compound & symmetry & theory & result \\
\hline
ScAg$_4$Y$_3$S$_8$ & No. 166 & r2SCAN+rVV10 & elastic constant (C11) 140 GPa; elastic constant (C12) 57.5 GPa; elastic constant (C13) 54.9 GPa; elastic constant (C33) 88.3 GPa; elastic constant (C44) 6.6 GPa; elastic constant (C14) 0.4 GPa \\
Fe$_5$Mn$_2$SiB$_2$ & No. 127 & DFT (r2SCAN) & electrons per atom (filled shells, Mn 3d) 5.6; band centre from the Fermi level (filled shells, Mn 3d) -3.22 eV; electrons per atom (filled shells, Fe 3d) 6.9; band centre from the Fermi level (filled shells, Fe 3d) -2.58 eV; electrons per atom (filled shells, Si 3p) 3.0; band centre from the Fermi level (filled shells, Si 3p) -4.94 eV \\